Calculated properties

Crystal & Space group & Method & D(E) averaged from about 0.2 eV below to about 0.2 eV above E$_{F}$ [states/eV per atom] & Spin polarization near E$_{F}$ [%] & Maximum local spin moment [μ_B] \\
\hline
Ge$_{2}$NiRuSm & I$\bar{4}$m2 & MVS & 1.186 & 64.63 & 5.348 \\